Simulation summary

Crystal	Symmetry	System	Method	Remark	Result
Co2Cu5(110) slab	I4/mmm	8.8 Å film	r2SCAN+rVV10	doubtful: it includes the strain energy of another functional's geometry	γ_surf 2.25 J/m^2
PtNi2Cu3(11-20) slab	P3m1	3.9 Å film	HSE06 hybrid DFT	-	calculated band gap 0.00 eV
MnCu2Ga	Fm-3m	(110) surface, 4.1 Å film	r2SCAN meta-GGA	-	density of electronic states g(E) within roughly 0.2 eV on either side of the Fermi level 0.441 states/eV per atom; near-EF spin polarization -16.08 %; largest on-site spin moment 4.159 μB
PdCu2Se4	Imma	-	HSEsol	-	density of electronic states g(E) within roughly 0.4 eV on either side of the Fermi level 0.454 states/eV per atom
Ta2Nb2C3	-	(11-20)-oriented film, about 8 Å thick (on the ordered crystal's own axes)	DFT (PBEsol)	-	WF 3.86 eV
Nb5In	P4/mmm	(110) surface, 9.6 Å film	r2SCAN meta-GGA	-	WF 4.60 eV
cuprous nitrate	R-3c	P on the N site, 1 in 8	r2SCAN meta-GGA	-	a-axis lattice constant 4.737 angstrom; lattice constant c 15.59 angstrom; avg. dopant–NN distance (3 neighbors) 1.484 angstrom; volume change per atom 2.163 %
Nb6Mo5Mn	Immm	neutral H at an interstitial site, 24-atom cell	HSE06 hybrid DFT	-	density of electronic states g(E) within roughly 0.4 eV on either side of the Fermi level 0.527 states/eV per atom
Zr2N2O(100) slab	I4/mmm	12.0 Å film	DFT-LDA	-	electron affinity 3.14 eV
PbClBr(110) slab	Pnma	3.9 Å film	r2SCAN meta-GGA	-	electron affinity 3.60 eV
ZrNi2Sb	P63/mmc	Pd substituting for Ni, 1 in 16	DFT (PBEsol)	-	density of electronic states g(E) within roughly 0.4 eV on either side of the Fermi level 0.612 states/eV per atom
In2Ga2BAs5(010) slab	Cm	7.9 Å film	HSE06 hybrid DFT	-	electron affinity 3.88 eV